crystal & symmetry & case & theory & result \\
\hline
γ-Cu$_9$In$_4$ & - & external pressure of 5 GPa & MN12-SX & average DOS within approximately ±0.4 eV of the Fermi level 0.141 states/eV per atom \\
RuNi5Si6 & Pmm2 & - & mBEEF & average DOS within approximately ±0.4 eV of the Fermi level 0.255 states/eV per atom \\
In$_4$Sn$_4$BiSb$_3$ & Pm & - & GGA-PBEsol & average DOS within approximately ±0.4 eV of the Fermi level 0.431 states/eV per atom; relative energy vs. P3m1 ordering 0.148 meV atom⁻¹ \\
LiFeO2 & I41/amd & spins up-down-up-down & GGA-PBEsol & average DOS within approximately ±0.4 eV of the Fermi level 0.834 states/eV per atom \\